{"compound": "CsRbCaH4", "space_group": "No. 107", "method": "r²SCAN+D4", "static dielectric constant κ": 8.2}
{"compound": "KRhSe2", "space_group": "P-3m1", "method": "DFT-PBEsol", "remark": "doubtful", "static dielectric constant κ": 13.7}